Calculated properties

Task: estimate the r²SCAN+rVV10 result for Ba5Ru2O9I2 (R-3m, rhombohedral).
Answer: volumetric mass density 5.49 g/cm³, energy relative to competing phases 30 meV/atom and cohesion energy 5.24 eV atom⁻¹

Task: estimate the r²SCAN+rVV10, with faces that a learned potential relaxed and DFT didn't result for CsTi18Ru2Bi8O (P-3m1) (face: (0 0 1)).
Answer: formation energy of a 5 nm nanoparticle from MLIP-relaxed slabs (no DFT relaxation) -0.283 eV atom⁻¹